Computed values

crystal & system & method & remark & result \\
\hline
amorphous In-Ga-Zn oxide (In:Ga:Zn = 10:1:1) & O atom (bonded to 2 In and 1 Zn; to 3 In and 1 Zn without the defect; 3.00 Å from the defect) at interstitial H (charge +1; as a hydroxyl; nearest metals In at 2.6 Å, In at 2.6 Å, Zn at 2.7 Å, In at 2.8 Å and In at 3.3 Å) & HSE06 on r2SCAN geometries & such values missed their lab check; a learned potential made the glass & ¹⁷O quadrupolar coupling constant C_Q 4.69 MHz \\
amorphous In-Zn oxide (In:Zn = 2:1) & O atom (neighbours In at 2.13 Å (which has 6 O), In at 2.17 Å (6 O), In at 2.17 Å (5 O); 2.62 Å from the defect) at an O vacancy holding two H (charge 0; as two H on metals; the missing O was bonded to 2 In and 2 Zn; nearest metals Zn at 2.1 Å, In at 2.3 Å, In at 2.5 Å, In at 3.0 Å and Zn at 3.3 Å) & HSE06 on r2SCAN geometries & such values missed their lab check; a learned potential made the glass; includes a lasting rearrangement of the glass & ¹⁷O quadrupolar coupling constant C_Q 2.78 MHz; quadrupolar asymmetry parameter η$_{Q}$ 0.57 \\
a-In–Ga–Zn–O with cation ratio In:Ga:Zn = 3:1:1 & O atom (bonded to 2 In, 1 Ga and 1 Zn; to 1 In, 1 Ga and 1 Zn without the defect; 2.88 Å from the defect) at an O vacancy (charge +2; the missing O was bonded to 2 In and 2 Zn; nearest metals In at 2.0 Å, In at 2.2 Å, Zn at 2.6 Å, Zn at 2.9 Å and Zn at 3.1 Å) & r2SCAN & such values missed their lab check; a learned potential made the glass; includes a lasting rearrangement of the glass & ¹⁷O quadrupolar coupling constant C_Q 4.43 MHz; quadrupolar asymmetry parameter η$_{Q}$ 0.27 \\
amorphous In-Ga-Zn oxide (In:Ga:Zn = 1:1:4) & O atom (bonded to 1 Ga and 3 Zn at 1.87 to 2.00 Å), defect-free, quenched sample 5 & r2SCAN with semicore states & such values missed their lab check; a learned potential made the glass & ¹⁷O quadrupolar coupling constant C_Q 2.15 MHz \\
a-In–Ga–Zn–O with cation ratio In:Ga:Zn = 2:1:1 & O atom (bonded to 2 In, 1 Ga and 1 Zn; 2.71 Å from the defect) at an O vacancy holding one H (charge -1; as H on metal; the missing O was bonded to 1 In and 2 Ga; nearest metals Ga at 1.9 Å, Ga at 2.0 Å, In at 2.3 Å, In at 3.0 Å and Zn at 3.5 Å) & LAK on r2SCAN geometries & such values missed their lab check; a learned potential made the glass; it may ionize in a larger cell; metals trap two of the electrons, and in HSE06 such forms are almost never as stable as charge +1 & ¹⁷O quadrupolar coupling constant C_Q -2.00 MHz \\
a-In–Ga–Zn–O with cation ratio In:Ga:Zn = 2:3:1 & O atom (neighbours Ga at 1.88 Å (which has 4 O), In at 2.13 Å (5 O), In at 2.17 Å (6 O); 2.78 Å from the defect) at an O vacancy (charge +2; the missing O was bonded to 2 In, 1 Ga and 1 Zn; nearest metals In at 2.0 Å, Zn at 2.0 Å, In at 2.4 Å, Ga at 2.6 Å and Ga at 3.6 Å) & r2SCAN & such values missed their lab check; a learned potential made the glass & ¹⁷O quadrupolar coupling constant C_Q 4.45 MHz; quadrupolar asymmetry parameter η$_{Q}$ 0.07 \\
a-InGaO (In:Ga = 2:1) & O atom (bonded to 3 In and 1 Ga at 1.98 to 2.19 Å), pristine, quenched model 5 & LAK on r2SCAN geometries & such values missed their lab check; a learned potential made the glass & ¹⁷O quadrupolar coupling constant C_Q -2.06 MHz \\
a-In–Ga–Zn–O with cation ratio In:Ga:Zn = 2:1:2 & O atom (bonded to 2 In and 2 Zn; 3.22 Å from the defect) (the higher in coupling of 2 such) at an O vacancy holding two H (charge 0; as two H on metals; the missing O was bonded to 2 In and 1 Zn; nearest metals Zn at 2.0 Å, In at 2.1 Å, Zn at 2.9 Å, In at 3.1 Å and Zn at 3.4 Å) & r2SCAN & such values missed their lab check; a learned potential made the glass; includes a lasting rearrangement of the glass & ¹⁷O quadrupolar coupling constant C_Q 3.73 MHz; quadrupolar asymmetry parameter η$_{Q}$ 0.69 \\
amorphous In-Zn oxide (In:Zn = 5:1) & O atom (bonded to 2 In and 2 Zn; 2.67 Å from the defect) at an O vacancy (charge 0; the missing O was bonded to 3 In and 1 Zn; nearest metals In at 2.1 Å, Zn at 2.1 Å, In at 2.1 Å, In at 2.4 Å and In at 3.8 Å) & HSE06 on r2SCAN geometries & such values missed their lab check; a learned potential made the glass; it may ionize in a larger cell & ¹⁷O quadrupolar coupling constant C_Q -2.71 MHz \\
a-GaZnO (Ga:Zn = 1:5) & O atom (bonded to 4 Zn at 1.95 to 2.02 Å) (the lower in coupling of 2 such), pristine, quenched model 3 & LAK on r2SCAN geometries & such values missed their lab check; a learned potential made the glass & ¹⁷O quadrupolar coupling constant C_Q 2.09 MHz \\
a-In–Ga–Zn–O with cation ratio In:Ga:Zn = 2:1:3 & O atom (bonded to 1 In and 3 Zn at 1.95 to 2.11 Å), pristine, quenched model 6 & LAK on r2SCAN geometries & such values missed their lab check; a learned potential made the glass; the sign means little, as η is near 1 & ¹⁷O quadrupolar coupling constant C_Q -2.15 MHz \\
amorphous In-Ga-Zn oxide (In:Ga:Zn = 1:4:1) & O atom (bonded to 2 In and 2 Ga; 3.02 Å from the defect) at an O vacancy holding one H (charge +1; as H on metal; the missing O was bonded to 1 In, 2 Ga and 1 Zn; nearest metals Ga at 1.8 Å, In at 2.3 Å, Ga at 2.8 Å, Zn at 2.9 Å and Zn at 3.2 Å) & r2SCAN & such values missed their lab check; a learned potential made the glass; the sign means little, as η is near 1 & ¹⁷O quadrupolar coupling constant C_Q 1.67 MHz; quadrupolar asymmetry parameter η$_{Q}$ 0.95 \\
a-InGaO (In:Ga = 1:5) & O atom (bonded to 3 In and 1 Ga; 3.98 Å from the defect) at interstitial H (charge -1; as H on metal; nearest metals Ga at 1.6 Å, In at 2.1 Å, Ga at 3.0 Å, Ga at 3.0 Å and Ga at 3.3 Å) & LAK on r2SCAN geometries & such values missed their lab check; a learned potential made the glass; usually not the lowest form at this charge & ¹⁷O quadrupolar coupling constant C_Q -3.48 MHz \\
a-GaZnO (Ga:Zn = 1:1) & O atom (bonded to 2 Ga and 2 Zn; to 2 Ga and 1 Zn without the defect; 2.53 Å from the defect) at an O vacancy (charge 0; the missing O was bonded to 2 Ga and 1 Zn; nearest metals Ga at 1.2 Å, Ga at 1.6 Å, Zn at 2.1 Å, Zn at 2.8 Å and Ga at 3.2 Å) & r2SCAN & such values missed their lab check; a learned potential made the glass & ¹⁷O quadrupolar coupling constant C_Q 2.97 MHz; quadrupolar asymmetry parameter η$_{Q}$ 0.83 \\
amorphous In-Zn oxide (In:Zn = 1:3) & O atom (bonded to 1 In and 3 Zn at 1.91 to 2.13 Å), defect-free, quenched sample 7 & r2SCAN with semicore states & such values missed their lab check; a learned potential made the glass; the sign means little, as η is near 1 & ¹⁷O quadrupolar coupling constant C_Q -1.95 MHz \\
a-GaZnO (Ga:Zn = 5:1) & O atom (bonded to 2 Ga; 3.14 Å from the defect) at an O vacancy holding one H (charge -1; as H on metal; the missing O was bonded to 3 Ga; nearest metals Ga at 1.6 Å, Ga at 1.7 Å, Ga at 2.1 Å, Ga at 3.2 Å and Ga at 3.6 Å) & r2SCAN & such values missed their lab check; a learned potential made the glass; metals trap two of the electrons & ¹⁷O quadrupolar coupling constant C_Q 5.51 MHz; quadrupolar asymmetry parameter η$_{Q}$ 0.75 \\